Simulation summary

- TaW2C2 (R-3m): r²SCAN formation energy from the elements -0.26 eV atom⁻¹
- Be3Cd4S6Se (R3m): HSE (remark: doubtful: it includes the strain energy of another functional's geometry) formation energy from the elements -0.76 eV atom⁻¹
- MgO4TiZn (Cm): GGA-PBEsol formation energy from the elements -2.45 eV atom⁻¹
- Ba2Fe2H2OSe2 (I4/mmm): GGA-PBEsol formation energy from the elements -0.88 eV atom⁻¹
- Lu4CS3 (Cmmm): GGA-PBEsol formation energy from the elements -1.70 eV atom⁻¹
- SeSnTe3Zn3 (R3m): MACE-MPA-0 (machine-learned potential) formation energy from the elements -0.27 eV atom⁻¹
- HgKRbSb (P-3m1): DFT-LDA (remark: doubtful: it includes the strain energy of another functional's geometry) formation energy from the elements -0.28 eV atom⁻¹
- CsTaCl3 (P63/mmc): GGA-PBEsol formation energy from the elements -1.30 eV atom⁻¹
- Ti3TaCu3 (R3m): SevenNet-0 (machine-learned potential) formation energy from the elements 0.04 eV atom⁻¹
- Cu2InS4Sc (P222_1): optPBE-vdW (remark: doubtful: it includes the strain energy of another functional's geometry) formation energy from the elements -0.94 eV atom⁻¹
- BaCo2Si (Pmmn): WC (remark: doubtful: it includes the strain energy of another functional's geometry) formation energy from the elements -0.23 eV atom⁻¹
- CoPt3 (P4/mmm): OFR2 formation energy from the elements -0.07 eV atom⁻¹
- Au3Ga4Sr2Zn (P-4m2): WC (remark: doubtful: it includes the strain energy of another functional's geometry) formation energy from the elements -0.58 eV atom⁻¹
- SnTe4Y2 (Cm): HSE formation energy from the elements -1.25 eV atom⁻¹
- CuV2 (P-3m1): HSE (remark: doubtful: it includes the strain energy of another functional's geometry) formation energy from the elements 0.25 eV atom⁻¹
- NpSe (Pm-3m): GGA-PBEsol formation energy from the elements -0.70 eV atom⁻¹